Calculations on Si migration by the interstitial mechanism in cubic BAs [F-43m] (path: the lowest for long-range travel, charge 0) with r2SCAN (remark: a rival form or path lies close; it may have changed its form; not checked against measurements) yield an Em at +2% biaxial (001) in-plane strain, most favourable orientation of 2.080 eV.